{"formula": "SrHOI", "sg": "P6₃mc", "case": "(0001) in-plane biaxial strain of -2%", "xc": "DFT-HSE06", "computed E_g^dir [eV]": 4.524}